With PBEsol ΔSCF on r²SCAN+rVV10 geometries, we obtain for a C atom (in C11H24HfN3; bonded to 3 H and N; one of 6 alike) of reacted HfCp(NMe2)3 (turned into C11H24HfN3 (with H from the slab, on O)) on amorphous SiO2 with 4.1 OH per nm² (coverage 0.69 per nm²) (remark: its lab check passed, but had no case like this; one small patch, and a learned potential made the glass; the surface is metastable, as it has a lower form; other products may be lower) a C 1s core-electron binding energy (CEBE) from the adsorbate-free substrate's vacuum level on a scale anchored to one measured line of 290.39 eV.